{"formula": "YScAlIn3Te6", "sg": "P1", "xc": "BEEF-vdW", "remark": "doubtful: it includes the strain energy of another functional's geometry", "energy relative to the C2 order with 40% unlike pairs [meV/atom]": 10.97}